Simulation summary

We ran harmonic transition-state theory on RPBE//rev-vdW-DF2 on the reaction Hf(N(CH3)2)2(NH3)* → Hf(HN(CH3)2)(N(CH3)2)(NH2)* on Hf/N-terminated HfN(100) (remark: further bonds break past the saddle) and found that its log₁₀ of the forward rate constant k_f (s⁻¹) at 200 °C is 2.7, its log₁₀ of the forward rate constant k_f (s⁻¹) at 300 °C is 4.4, its log₁₀ of the forward rate constant k_f (s⁻¹) at 400 °C is 5.6 and its log10 of the reverse rate constant in s⁻¹ at 300 °C is 2.1.
When the ligand transfer F* + GeCl4 → Cl* + GeFCl3, which hands Cl to a top Mg atom (originally bonded to 5 F) on MgF₂(110) (1.58 nm² supercell) is calculated with rev-vdW-DF2//r2SCAN+rVV10 (remark: not checked against measurements), the adsorption energy E_ads prior to reaction, with negative values for exothermic adsorption is -0.60 eV.
When the reaction Pt(CH3)3Cp(g) + 16 N2O(g) → Pt(s) + 8 CO2(g) + 7 H2(g) + 16 N2(g) is calculated with ωB97M-V with measured sublimation enthalpies (remark: this method missed its lab check), the enthalpy of reaction at 298 K is -49.28 eV.
We ran ωB97M-V/SMD//B3LYP-D4 with 12 explicit outer waters and a learned potential's vibrations on the aqueous conversion of [Fe(C5H11NO2S)(OH)(H2O)4]²⁺ (octahedral, sextet, ligand bound by 1 carboxyl O, protonated at amine N) to [Fe(C5H11NO2S)(OH)(H2O)3]²⁺ (octahedral, sextet, ligand bound by 1 carboxyl O and 1 thioether S, protonated at amine N) (balanced by liquid water; ligand, in any protonation state: L-methioninate) (remark: not checked against measurements; unsure by about 10 kJ/mol) and found that its standard Gibbs energy difference (products − reactants) at 25 °C is 17.0 kJ mol⁻¹.
We ran HSE06 ΔSCF on r2SCAN geometries on an O atom (neighbours Ga at 1.88 Å (which has 5 O), Zn at 1.94 Å (5 O), Zn at 2.03 Å (4 O), In at 2.31 Å (6 O); 2.54 Å from the defect) at interstitial H (charge -1; as H on metal; nearest metals Zn at 1.7 Å, Zn at 1.9 Å, In at 2.3 Å, Ga at 2.4 Å and Zn at 3.1 Å) in non-crystalline In–Ga–Zn oxide with [In]:[Ga]:[Zn] = 5:1:3 (remark: not checked against measurements; a learned potential made the glass; usually not the lowest form at this charge; without the cell's charged background, about 0.2 eV higher per unit of positive charge) and found that its O 1s XPS binding energy shift vs. the mean over O atoms in the defect-free film is -0.32 eV.
When Y-doped layered hexagonal AlN (33.3% of cation sites, layers held flat) (in-plane cell vectors of the wurtzite phase's (0001) plane scaled by -2% biaxial strain, one special quasi-random Al₃₂Y₁₆N₄₈ cell) is calculated with r2SCAN+rVV10 (remark: not checked against measurements), the relative energy (wurtzite film = 0) is 442.0 meV per formula unit.
We ran DFT (r2SCAN) on vacancy-assisted rhodium migration in Ta₂AlC [P6₃/mmc] (on the Al sublattice, in a pair with one Al vacancy) (remark: not checked against measurements; the host rearranges differently round the pair and the lone vacancy) and found that its impurity–vacancy binding energy (positive if attractive) is -0.14 eV.
We ran PBE0-D3(BJ)//ωB97X-D3(BJ) on the gas-phase formation of WBrCl₄ and HCl from WCl₅ and HBr by protonolysis (remark: the same calculation in ωB97M-V missed its lab check on transition metals' reaction enthalpies; strong spin-orbit coupling is left out) and found that its ΔH_rxn at 298 K is -5.9 kJ mol⁻¹.
We ran DFT (r2SCAN) on an O atom (bonded to 4 Zn; 3.29 Å from the defect) at an O vacancy with one H 3.5 Å away (charge -1; as H on metal; the missing O was bonded to 1 In and 3 Zn; the metals nearest to the vacant site are In at 1.6 Å, Zn at 1.9 Å, Zn at 2.6 Å, Zn at 2.6 Å and Zn at 3.0 Å) in amorphous indium-zinc oxide (1:5 In:Zn) (remark: not checked against measurements; a learned potential made the glass; metals trap two of the electrons, and in HSE06 such forms are almost never as stable as charge +1; includes a lasting rearrangement of the glass; without the cell's charged background, about 0.2 eV higher per unit of positive charge; with the core hole its sign may differ) and found that its initial-state ΔBE(O 1s) vs. the O mean in the defect-free film is 0.35 eV and its ΔE_B(O 1s, initial state) with respect to the same site in the defect-free cell is -0.01 eV.
We ran LC-ωPBE-D3(BJ)/SMD//B3LYP-D4 on the cleavage of the Si–O bond in the Sn silicate model cluster SiF₃-OSn(OH)₃ by aqueous OH⁻ (1 M etchant, 3 more waters treated explicitly, associative channel) (remark: this method missed its lab check; in ωB97M-V/SMD it lies below a neighboring minimum, so is no barrier from that side; includes the metal's uptake of water; the metal may hold too few waters; forms with a further bridge, which can be much lower, were left out) and found that its G(TS4) − G(separated reactants) for H transfer at 25 °C is -107.1 kJ mol⁻¹.
When Zrᵢ in m-ZrO₂ (spin-polarized, total moment 0 μB at charge state 0 and 1 μB at charge state -1, not the lowest-energy structure but a metastable one at charge state 0) is calculated with hybrid DFT (HSE06), the offset ΔQ of the potential energy curve minima for charge states 0 and -1 is 7.36 amu^½ Å and the largest atom displacement on changing charge state, 0/-1 is 0.65 Å.
We ran r2SCAN molecular dynamics on one impact of a neutral 50 eV Ar atom on bare Ru(0001) surface (incidence: normal, impact parameters: 1.49 Å and 1.54 Å (two first-layer Ru atoms), slab temperature: 0 K, depth origin: topmost host atom, positive downward) (remark: one trajectory, not a mean) and found that its slab kinetic energy at 639.2 fs is 10.80 eV.
We ran r2SCAN on HSE06 geometries on Zr on Si's site next to interstitial K in α-quartz SiO2 [P3221] (charge 0, spin 1/2, about C1 symmetry, nucleus: Zr with 4 O at 1.98 to 2.03 Å, part of the defect and with the most spin) (remark: hardly checked against measurements for such a metal; this charge is never the stable one; the orbital term is left out, and may be large; the isotropic part lacks core polarization; in a test radical the isotropic part was over 25% off the all-electron value) and found that its b(⁹¹Zr) (axial hf coupling, A∥ = a + 2b) is -3.67 MHz.
We ran rev-vdW-DF2 + harmonic transition-state theory on outward diffusion of B at the ferromagnetic Ni(100) surface (1.8 B/nm², most stable site at 2.15–4.3 Å depth → most stable site at depth ≤ 2.15 Å) (remark: not checked against measurements; a whole plane shifted sideways, so it may depend on the slab's size; the saddle leads to a state with a displaced host atom) and found that its log₁₀(k/s⁻¹) at 200 °C is 4.0, its log₁₀(k/s⁻¹) at 300 °C is 5.6 and its log₁₀(k/s⁻¹) at 400 °C is 6.7.
When the aqueous cleavage of the Si-O bond of Si(CH2OH)(OH)2-OSiH3 (a cluster model of a low-k film or a silane's monolayer) by water (helped by H3PO4) (3 further explicit waters, etchant at 1 mol/L, associative path) is calculated with LC-ωPBE-D3(BJ)/SMD//B3LYP-D4 (remark: this method missed its lab check; the change with temperature is unreliable), the base-10 logarithm of the per-bond Eyring rate in s⁻¹ at 80 °C and an etchant concentration of 1 mol L⁻¹ is 0.6 and the base-10 logarithm of the per-bond Eyring rate in s⁻¹ at 160 °C and an etchant concentration of 1 mol L⁻¹ is 0.7.
When a Si dangling bond (backed by two Si and one Ge) with B in place of the Si near the interface of HfO2/SiO2 on Si0.75Ge0.25(001) strained to Si (Si₀.₇₅Ge₀.₂₅ side, 0.5 Å from interface 1, i.e. the upper (001) face of Si₀.₇₅Ge₀.₂₅ meeting SiO₂) is calculated with HISS (remark: one site in one model; shallow levels aren't counted), the q(E_F = E_VBM), Si₀.₇₅Ge₀.₂₅ is 0.00 e and the most stable defect charge when the Fermi energy is at the bottom of the Si₀.₇₅Ge₀.₂₅ conduction band is -1 e.